{"formula": "Au1 Cr1 Te4", "sg": "P2/m", "case": "(10-1) facet, outermost layer a half layer of Cr, subsurface Te", "xc": "r2SCAN+rVV10", "work function Φ [eV]": 5.01}